DFT results

La3TlC [Pm-3m, No. 221], neutral native La interstitial, 35-atom cell, chemical potentials of the pure elements / PBEsol / defect formation enthalpy ΔHf 1.44 eV
Al3N2P [Cm, No. 8], neutral P monovacancy (site 2 of 2), 36-atom simulation cell / HSE06 / computed largest energy gap near the Fermi level 0.863 eV / computed E_LUMO − E_HOMO 0.863 eV / total spin moment per cell 1 μ_B / maximum site-projected spin moment 0.084 μ_B